ordered Si0.5Sn0.5 [Pmm2, no. 25], carbon on the tin site (site 4 of 6), dopant: C, 4.17% / vdW-DF3-opt2 / computed HOMO-LUMO gap: 0.000 eV
Bi2 Cd1 Mg1 Na1 Rb1 [Pmm2, no. 25] / PBEsol / θD^el: 131.3 K
Al2B4N5As [R3] / r2SCAN / computed width of the largest electronic gap close to EF: 3.737 eV / computed HOMO-LUMO gap: 3.737 eV
Al3 As1 B1 P3 [Cm, no. 8] / PBEsol / incompressibility: 94 GPa
Ge3 Si2 Sn2 [Cm, no. 8], indium on the tin site (site 2 of 4), on 1 of 12 sublattice sites / PBEsol / substitution energy E_sub: 0.3 eV
La1 O4 Sb1 [I41/a, no. 88] / HSE06 / computed Eg: 4.6 eV
ZnCdGe2P2As2 [C2] / PET-OMAD-S (machine-learned potential) / S-wave velocity of the polycrystalline material: 2.615 km/s / θD^el: 308.8 K
Ag1 Al2 Ti1 (110) surface [P4mm, no. 99], film thickness 10.5 Å / r2SCAN+SOC (remark: doubtful: it includes the strain energy of another functional's geometry) / surface energy σ: 1.3 J/m^2
Cu2 Ga1 Mn1 (110) surface [Fm-3m, no. 225], film thickness 4.1 Å / PBEsol+SOC / work function φ: 4.6 eV
Nb1 Rh1 [P4/mmm, no. 123], tungsten on the niobium site, dopant: W, 6.25% / PBEsol / density of states within about 0.4 eV of the Fermi energy: 0.809 states/eV per atom
F3 Ga1 H3 N1 [C2, no. 5], zinc on the gallium site, on 1 of 6 sublattice sites / DD-r2SCANH / computed width of the largest electronic gap close to EF: 5.460 eV / computed HOMO-LUMO gap: 5.107 eV / net spin magnetic moment per cell: 1 μ_B / max. atomic spin moment ms: 0.285 μ_B
Cr2 O6 Sc1 V1 [R3, no. 146], neutral scandium-on-chromium antisite (site 2 of 2), 40-site supercell / HSE06 / average nearest-neighbor outward relaxation at the defect site: 0.065 Å / largest host-atom relaxation distance: 0.098 Å
Cs2KIrF6 [Fm-3m], (110) surface, 6.4 Å film / r2SCAN+SOC / surface energy σ: 0.4 J/m^2
Mg2Hf2Zr [I4/mmm], neutral Zr vacancy, 25-atom cell / r2SCAN / average nearest-neighbor outward relaxation at the defect site: -0.032 Å / largest host-atom relaxation distance: 0.116 Å
NbRh8 [I4/mmm], (100) surface, 8.1 Å film / r2SCAN+SOC / density of states within about 0.2 eV of the Fermi energy: 1.231 states/eV per atom
Al1 Au4 Ga3 Sr2 [P-4m2, no. 115], neutral gallium-site vacancy (5-fold site), 30-site supercell / r2SCAN / average nearest-neighbor outward relaxation at the defect site: -0.072 Å / largest host-atom relaxation distance: 0.330 Å